Calculated properties

Q: What does r²SCANh give for Cs2RbInF6 (Fm-3m, cubic)?
A: The computed minimum vertical band gap is 7.643 eV.

Q: What does HSE06@PBE give for Mg2ZnO3 (P-3m1, trigonal) (ε_[1-100] = -0.8%, uniaxial)?
A: The computed minimum vertical band gap is 5.126 eV.